Simulation summary

HfSi2/BeTe(001) interface by r2SCAN meta-GGA -> specific interface energy γi 0.446 J m⁻²
Fm-3m LuN(100)/F-43m InP(110) stack by r²SCAN+rVV10 -> work of interfacial separation 0.666 J m⁻², shortest interfacial contact distance 2.37 angstrom, interface dipole -1.34 eV